DFT results

| Crystal | System | Functional | Remark | Ge 3d5/2 core-level binding energy (CLBE, from the surface's pre-adsorption vacuum level, aligned to one measured peak) [eV] | Binding energy offset of the germanium 3d5/2 photoemission peak from the substrate's own peak [eV] |
|---|---|---|---|---|---|
| unpassivated germanium (100) in the p(2×2) tilted-dimer structure | surface Ge atom (bonded to 3 Ge, and to Ti of the adsorbate; 0.4 Å below the adsorbate-free surface's top heavy atom) beside the adsorbed product of the step TiCl4 → TiCl3* + Cl*, coverage 0.78 × 10¹⁴ cm⁻² | HSE06 ΔSCF on r2SCAN+rVV10 geometries | its lab check passed, but had no case like this; a 3p hole stands in for the 3d one; the product may have lower forms | 33.72 | -0.11 |